Simulation summary

## Σ3 (111)[1-10] symmetric tilt CSL boundary in CsCl-type IrAl with Al substituted by Ag, area per solute atom of 0.62 nm²
r²SCAN results
remark: not checked against measurements
segregation energy from a substitutional site in bulk IrAl (negative if bound) (most stable site): -0.52 eV

## Mn substituting for Al at the coincidence interface of IrAl(110) with Ta-terminated WC-type TaN(0001), substituting on the most open Al site, one solute atom per 1.14 nm², matched at 9:16 surface cells, rotated by 5.9°, TaN strained by -0.4% and -4.2%
r²SCAN results
remark: not checked against measurements; an idealized interface, with no sites tried inside the TaN
segregation energy from a substitutional site in bulk IrAl (negative if bound): 0.19 eV